DFT results

Formula  Symmetry  System  Theory  Remark  Result
V₃Co₄Ga  Fmmm, #69  -  GGA-PBEsol  doubtful: it relaxed to a cell whose proportions differ from the given one's by over 8%  volume 12 Å³ per atom
MoCr  -  slab cut parallel to the (010) plane, ~11 Å thick ({110} of the parent cubic lattice)  GGA-PBEsol  -  work function 4.7 eV
Fe₃Co₇  P-6m2, #187  -  r²SCAN  -  lattice constant a 2.477 Å; lattice constant c 20.97 Å
ordered Hf₀.₆Ti₀.₄S₂  -  Cl_S (site 3 of 5) in a sheet, 1/20 substitution  r²SCAN  -  work function 5.5 eV
ordered Cd₀.₇₅Zn₀.₂₅Te  Pmc2₁, #26  -  PET-OMAD-S (machine-learned potential)  -  lowest optical phonon at the zone centre (negative if imaginary) 22.71 cm⁻¹
Cd3S2Te  P63mc  (10-10) surface, 11.1 Å film  HISS  -  computed smallest direct gap 1.827 eV
ordered HfTaTe₀.₅Se₀.₅  Imma, #74  -  rVV10  -  density of states within about 0.4 eV of the Fermi level 0.633 states/eV per atom; energy of mixing from HfTaSe and HfTaTe in the P4/nmm structure 1.230 meV/atom
InSbSe  Pm, #6  2D slab, 4-layer stack  r2SCAN+D3(BJ)  doubtful: the gap is so narrow that the bands may be inverted  mean electron effective mass 0.29 electron masses